Simulation summary

delta-SnAu (P6₃/mmc) (+1% uniaxial strain along [11-20], other dimensions held) was studied in DFT-r2SCAN, where its mean distance to the nearest neighbour equals 2.843 Å, its shortest distance from Au to its first shell of neighbours equals 2.798 Å and its longest distance from Au to its first shell of neighbours equals 2.890 Å.
Within DFT-r2SCAN, TiNbGe₂ (P2/m) (on the lattice of HfTiGe2) is found to have a mean distance to the nearest neighbour of 2.661 Å and a mean distance from the Nb site to its 12 nearest neighbours of 2.938 Å.